Calculated properties

At the DFT-r2SCAN level, CaPdGaGe2 (I4mm) shows a density of states at the Fermi level of 0.27 per eV per atom. According to DFT-r2SCAN, intermetallic SrPt6Ga4 (P-6m2, hexagonal) has a density of states at the Fermi level of 0.35 per eV per atom.